Simulation summary

formula & system & theory & remark & relative energy (references: bulk monoclinic P21/c and free H2O, 0 K) [meV per cation] & E(parent bulk) − E(monoclinic P21/c bulk) [meV per cation] \\
\hline
unsupported 8-cation-layer Hf0.5Zr0.5O2 (011) slab cleaved from the centrosymmetric orthorhombic Pbcn phase & indices based on a 4.9 × 5.7 × 5.2 Å unit cell, layered Hf/Zr ordering, 3 adsorbed H2O per face, 38 Å² surface cell & r2SCAN on r2SCAN+rVV10 geometries & not checked against measurements & 59.5 & 107.4 \\